Computed values

[DFT-HSE06] AgCuAl2 in Cmme (remark: doubtful: it includes the strain energy of another functional's geometry): formation energy per atom = 0.0 eV per atom
[optB88-vdW] Mo₂IrRh in #123: atomic volume = 15 Å³ per atom
[vdW-DF2] AlB₂N₂P in #119: polycrystalline transverse sound velocity = 6.270 km s⁻¹, Debye characteristic temperature from elastic data = 966.9 K
[DFT-r2SCAN] Sc₂GeSe in #194, lattice fixed to that of Sc₂GeTe (remark: without LO-TO splitting): highest Γ-point phonon frequency = 268 cm-1
[DFT-PBEsol] Mg2LaHgP3 in P63/mmc: bulk modulus = 64 GPa
[DFT-PBEsol] zinc titanium nitride (ZnTiN₂) in #122: formation energy per atom = -0.9 eV per atom
[DFT-r2SCAN] NaNCO in R-3: softest optical mode frequency at q = 0 (negative if unstable) = 57.72 cm-1, average ε∞ = 2.027, n∞ (orientational average) = 1.424, birefringence (ne − no) = 0.268
[vdW-DF-cx] ZnAlBO₄ in #82, biaxially strained by -0.8% in the (001) plane: total energy per atom referenced to zero strain = 0.800 meV atom⁻¹, mean in-plane stress (negative in compression) = -1.401 GPa
[r²SCAN+D3(BJ)] Hf₂SnSTeSe₄ in #1 (remark: doubtful: it relaxed to a cell whose proportions differ from the given one's by over 8%): atomic volume = 27 Å³ per atom
[AM05] Mg₄OTe₃ in #160: calculated bandgap energy = 0.8 eV
[r²SCAN+D3(BJ)] Zn₆TiO₈ in #225: formation energy per atom = -1.9 eV per atom
[MACE-MPA-0 (machine-learned potential)] Hf₃V₃C₂N₄ in #156: softest optical mode frequency at q = 0 (negative if unstable) = 61.02 cm-1
[LDA (VWN)+SOC] MgSr2Zn in Fm-3m: D(E) averaged from about 0.2 eV below to about 0.2 eV above EF = 0.712 states/eV per atom, ⟨vF⟩ = 4.449 10⁵ m/s
[DFT-PBEsol] Ga₄BP₅ in #160: formation energy per atom = -0.3 eV per atom
[DFT-HSE06] Cd3Zn2S4Se in R3m: formation energy per atom = -0.8 eV per atom
[r²SCAN+SOC] Nb6PtAl in Pm-3: formation energy per atom = -0.4 eV per atom